r2SCAN+rVV10 on r2SCAN geometries run on amorphous SiO2 with 2.1 OSiMe3 and 2.1 OH per nm², recoil ejection of CH3 from the surface, center-of-mass impulse on CH₃ along the outward normal, with its C atom 0.92 Å below the highest atom and 1 C-Si bond to the substrate, cell area 1.45 nm², T = 0 K (remark: not checked against measurements; a learned potential made the glass) finished: unrelaxed removal energy of neutral CH₃ (all atoms fixed) = 4.38 eV
r2SCAN+rVV10 on r2SCAN geometries run on Si(100)-(2×1), with one OH and one H on each dimer, and every OH on the same side of the row, then modified (OH replaced by F: 1.7 per nm²), recoil ejection of F from the surface, kick along the outward normal to the F atom, which has 1 F-Si bond to the surface and lies 0.66 Å below the highest atom, 1.18 nm² cell at 0 K (remark: the same calculation in r2SCAN missed its lab check on differences between elements' cohesive energies) finished: vertical dissociation energy for removing a neutral fluorine atom at fixed geometry = 5.83 eV
RPBE on r2SCAN geometries run on clean Si₀.₅Ge₀.₅(100)-p(2×2) surface with buckled dimers, recoil ejection of Ge from the surface, kick along the outward normal to the Ge atom, which has 1 Ge-Ge and 2 Ge-Si bonds to the surface and lies 0.01 Å below the highest atom, 1.22 nm² cell at 0 K (remark: not checked against measurements) finished: vertical dissociation energy for removing a neutral germanium atom at fixed geometry = 4.95 eV
HSE06 on r2SCAN geometries run on clean GaAs(110), recoil ejection of As from the surface, As recoil perpendicular to and away from the surface, outermost site, 3 As–Ga surface bonds, cell area 1.35 nm², 0 K (remark: not checked against measurements) finished: vertical dissociation energy for removing a neutral arsenic atom at fixed geometry = 5.70 eV
PBEsol on r2SCAN geometries run on β-Si3N4(0001) with 6.0 F and 6.0 NH per nm², recoil ejection of H from the surface, T = 0 K, cell area A = 1.50 nm², outward recoil ⊥ surface, H bound to 1 surface N, height −0.45 Å relative to the topmost atom (remark: not checked against measurements) finished: vertical dissociation energy for removing a neutral hydrogen atom at fixed geometry = 5.14 eV
DFT (r2SCAN) run on clean MgO(100), recoil ejection of O from the surface, O recoil perpendicular to and away from the surface, outermost site, 5 O–Mg surface bonds, cell area 1.41 nm², 0 K (remark: not checked against measurements) finished: vertical dissociation energy for removing a neutral oxygen atom at fixed geometry = 9.51 eV
DFT (r2SCAN) run on Br-modified Cu(111) (9.1 Br nm⁻² added to the bare surface), recoil ejection of Br from the surface, topmost Br, bonded to 1 surface Cu atom, initial velocity along the outward normal, 0.66 nm² supercell, T = 0 K (remark: this method missed its lab check on differences between elements' cohesive energies) finished: vertical dissociation energy for removing a neutral bromine atom at fixed geometry = 2.35 eV
DFT (r2SCAN) run on fluorinated monoclinic HfO2(-111), with 18.3 F per nm², recoil ejection of O from the surface, kick 25° from the outward normal at a random open azimuth to the O atom, which has 3 O-Hf bonds to the surface and lies 1.84 Å below the highest atom, 1.31 nm² cell at 0 K (remark: not checked against measurements) finished: vertical dissociation energy for removing a neutral oxygen atom at fixed geometry = 9.90 eV
RPBE on r2SCAN geometries run on bare Al(111), recoil ejection of Al from the surface, kick 25° from the outward normal at a random open azimuth to the Al atom, which has 9 Al-Al bonds to the surface and is outermost, 0.83 nm² cell at 0 K (remark: the same calculation in r2SCAN missed its lab check on differences between elements' cohesive energies) finished: vertical dissociation energy for removing a neutral aluminum atom at fixed geometry = 3.64 eV